Calculated properties

We ran r²SCAN+rVV10//rev-vdW-DF2 on the dissociation of adsorbed HCOOH into adsorbed HCOO and H on CH2CHCH2-precovered Mo(321) (2.7 CH2CHCH2 per nm²) (cell cross-section 1.11 nm^2) (remark: the same calculation in rev-vdW-DF2 missed its lab check on clean surfaces' barriers; any barrier to entering the layer is left out) and found that its saddle-point energy with respect to the gaseous reactant is -1.58 eV.